[HSE06 ΔSCF] polar-oriented Al0.25Ga0.75N with Si3N4 overlayers, N atom (bonded to 1 N at 1.65 Å, 2 Si at 1.75 to 1.86 Å and 1 Ga at 2.10 Å; 3.4 Å from the defect's centre; 1.3 Å into the amorphous Si3N4 from the interface at the metal face (0001) of Al0.25Ga0.75N) at an N dangling bond (backed by two Si and one Al) with Se in place of the N (charge +2; 1.4 Å into the amorphous Si3N4 from the interface at the metal face (0001) of Al0.25Ga0.75N) in a stack (remark: atoms' shifts narrowly missed their lab check; one small model of the interface; includes a wider rearrangement of the stack; its carriers may lie in a trap of the stack's own; a bond of the stack has broken): core-level N 1s binding-energy shift (relative to the same atom without the defect) = 3.14 eV
[r2SCAN meta-GGA] amorphous In-Zn-O with In:Zn = 5:1, In atom (bonded to 5 O; 2.85 Å from the defect) at interstitial H (charge +1; as a hydroxyl; nearest metals In at 2.5 Å, In at 2.6 Å, In at 2.7 Å, In at 2.8 Å and Zn at 2.9 Å) (remark: such values missed their lab check, which had only other elements; a learned potential made the glass): quadrupole coupling C_Q of ¹¹⁵In = 300 MHz, field-gradient asymmetry η = 0.85
[DD-RSH-CAM] MgZn7Se8 in F-43m, interstitial Fe, an ordered alloy (remark: a lower state may be missing; a further charge may be stable; this method missed its lab check): highest stable charge = 2 e, lowest stable charge = 0.00 e
[r2SCAN meta-GGA] missing O atom with Cl added, near the boundary of amorphous HfO2 on amorphous SiO2, 2.7 Å into the amorphous HfO2 from interface 1 (remark: one site in one model; a metastable level in HSE06; the glass itself may hold the carrier; involves a charge at which the stack's own anions bond to each other; the same calculation in HSE06 missed its lab check): transition level above valence band of amorphous HfO2 (+3/+2) = 0.11 eV
[HSE06 on r2SCAN geometries] In2O3 (amorphous), O atom (bonded to 4 In at 2.11 to 2.16 Å), defect-free, quenched sample 6 (remark: such values missed their lab check; a learned potential made the glass): quadrupole coupling C_Q of ¹⁷O = 3.65 MHz
[LAK on r2SCAN geometries] amorphous indium gallium zinc oxide with an atomic ratio of In:Ga:Zn = 1:3:6, Ga atom (bonded to 4 O; 2.89 Å from the defect) at an O vacancy holding two H (charge +2; as one H on metal and a hydroxyl; the missing O was bonded to 2 Ga and 1 Zn; nearest metals Ga at 1.8 Å, Ga at 1.9 Å, Zn at 2.6 Å, Zn at 3.2 Å and Ga at 3.4 Å) (remark: such values missed their lab check; a learned potential made the glass): quadrupole coupling C_Q of ⁷¹Ga = 20.2 MHz
[optB88-vdW//rev-vdW-DF2] SiCl2CH3 on the Si-terminated (110) surface of Mo5Si3 (remark: the same calculation in rev-vdW-DF2 missed its lab check): formation energy (against CH4(g), SiH4(g), HCl(g) and H2(g)) = -2.61 eV
[r2SCAN+rVV10] (101) face of α-cristobalite (SiO2) bearing 4.9 single silanols (≡Si–OH) per square nanometre, reaction O-WF3(OH)2* + H2O → O-WF2(OH)3* + HF (co-reactant's ligand exchange; following O-H* + WF6 → O-WF5* + HF and then O-WF5* + H2O → O-WF4(OH)* + HF and then O-WF4(OH)* + H2O → O-WF3(OH)2* + HF; the grafted W is bonded to one O of the surface), 1.63 nm² cell (remark: this method missed its lab check on barriers; a higher saddle may lie on the way): activation barrier (from the adsorbed state) = 1.04 eV, transition-state energy (relative to the separated reactants) = 0.20 eV, reverse barrier (from the adsorbed products) = 0.42 eV, overall barrier (largest rise from any state to a later one, desorption included) = 1.23 eV